Calculations on NaPrPb(213̄0) (space group P6₃/mmc, #194) with r2SCAN meta-GGA yield a work function of 2.6 eV. Calculations on B2 ScAu(111) with r2SCAN+rVV10 yield a work function of 3.3 eV. With r2SCAN meta-GGA, we obtain for ScTe(101̄0) (space group P6₃/mmc, #194) a work function of 3.5 eV. Calculations on the (0001) surface of Pt3Au2 (space group R-3m) with r2SCAN meta-GGA yield a work function of 5.3 eV. Calculations on Sc₂BiO(001) (space group P4/nmm, #129) with r2SCAN+rVV10 yield a work function of 3.3 eV. With r2SCAN meta-GGA, we obtain for the (010) surface of HfTi5C3 (space group C2/m) a work function of 3.5 eV. With r2SCAN meta-GGA, we obtain for Ta₂Ge(101) (space group I4/mcm, #140) a work function of 4.1 eV. Calculations on the (10-10) surface of Y3Pd2 (space group R-3) with DFT-LDA yield a work function of 3.5 eV. Calculations on α-Ti(101̄3) (space group P6₃/mmc, #194) with r2SCAN meta-GGA yield a work function of 3.5 eV. Measurements on Ti (P63/mmc) find a work function of 4.1 eV (approximate value, photoelectric threshold). With r2SCAN meta-GGA, we obtain for Lu₃Cu₄Si₄(114) (space group Immm, #71) a work function of 4.1 eV. With r2SCAN+rVV10, we obtain for CaIn₂Bi(001) (space group P4/nmm, #129) a work function of 3.9 eV. Calculations on Pr₂Th₃(0001) (space group R3̄m, #166) with r2SCAN+rVV10 yield a work function of 3.5 eV. With r2SCAN meta-GGA, we obtain for Co₃Ni₈(312̄) (space group C2/m, #12) a work function of 5.0 eV. With r2SCAN meta-GGA, we obtain for A15 Ti₃Hg(321) (space group Pm3̄n, #223) a work function of 3.7 eV. Calculations on BaMg₅Ga₃(010) (space group Cmcm, #63) with r2SCAN meta-GGA yield a work function of 3.1 eV. Calculations on KBa₄O₅(001) (space group I4/m, #87) with r2SCAN+rVV10 yield a work function of 3.5 eV. Calculations on HfPdCu(110) (space group I4mm, #107) with r2SCAN meta-GGA yield a work function of 4.4 eV. Calculations on ScNi₂In(331) (space group Fm3̄m, #225) (ISPIN = 1) with r2SCAN meta-GGA yield a work function of 3.7 eV. Calculations on LiSrCd₄(101̄2) (space group P6/mmm, #191) with r2SCAN meta-GGA yield a work function of 3.4 eV. With r2SCAN meta-GGA, we obtain for the (112) surface of MnGaSn (space group I4/mmm) a work function of 4.2 eV. Calculations on Ta₆CN(0001) (space group P3̄1c, #163) with r2SCAN meta-GGA yield a work function of 4.7 eV. With r2SCAN+rVV10, we obtain for the (201) surface of Mn2Pt5Ge (space group Pbam) a work function of 5.1 eV. With r2SCAN meta-GGA, we obtain for HoCd₃Pb(151) (space group Cmmm, #65) a work function of 3.8 eV. Calculations on SrAuAs(101̄2) (space group P6₃/mmc, #194) with r2SCAN meta-GGA yield a work function of 3.3 eV.